formula; space group; case; method; remark; energy of adsorption per oxygen atom from 1/2 O₂, negative when bound, neglecting zero-point vibrations [eV]
platinum; No. 225; freestanding 0.68-nm-thick (111)-oriented thin film, 3-atomic-layer slab, ordered O adsorption on the top side at a coverage of 7.5 × 10¹⁴ atoms/cm²; r2SCAN on rescaled PBEsol geometries; not checked against measurements; -1.20
copper dialuminide; No. 140; freestanding 1.1-nm-thick (100)-oriented thin film, 11-layer slab, Al-terminated on both sides, outermost Al–Al interlayer spacing 1.09 Å before relaxation, ordered O adlayer on the top surface at 3.5 atoms/nm²; RPBE on rescaled r2SCAN geometries; "not checked against measurements; partly reconstructed from the ideal cut"; -3.78